{"compound": "Hg2Cd3Se4Te", "space_group": "Imm2, #44", "method": "Stillinger-Weber (force field)", "lowest zone-center optical phonon frequency (negative if imaginary) [cm-1]": 46.13}
{"compound": "GaInAsSb", "space_group": "P4/mmm, #123", "system": "at 0.5 GPa", "method": "optB88-vdW", "calculated bandgap [eV]": 0.00}
{"compound": "B19 TiPt", "space_group": "Pmma", "system": "+1% biaxial strain in the (100) plane", "method": "PBEsol+DMFT", "long-time d-shell moment in the paramagnet (maximum over sites) [Bohr magnetons]": 0.234, "largest equal-time local magnetic moment of any d shell [Bohr magnetons]": 1.616, "quasiparticle mass enhancement": 1.215}
{"compound": "TmCsO2", "space_group": "R-3m, #166", "system": "constrained to the RbTmO2 lattice", "method": "PBEsol+U+SOC", "largest single-site spin moment (m_max) [Bohr magnetons]": 1.783, "largest orbital moment magnitude on any atom [Bohr magnetons]": 3.116}
{"compound": "molybdenum diphosphide", "space_group": "C2/m, #12", "system": "-1.2% uniaxial deformation along [001]", "method": "GGA-PBEsol", "electronic DOS in a window of about ±0.2 eV centered on the Fermi energy [states/eV per atom]": 0.239, "strain energy [meV/atom]": 2.174, "stress along the uniaxial loading direction (positive for tension) [GPa]": -3.841}
{"compound": "ordered ZnS0.25Se0.75", "space_group": "Pmm2, #25", "method": "GGA-PBEsol", "ΔEf [eV atom⁻¹]": -0.70}
{"compound": "MnP-type zirconium monotelluride", "system": "+1.5% shear deformation between [010] and [001]", "method": "OFR2", "calculated bandgap [eV]": 0.00}
{"compound": "carbon dioxide", "space_group": "Pbcn, #60", "method": "r2SCAN0", "calculated bandgap [eV]": 9.47}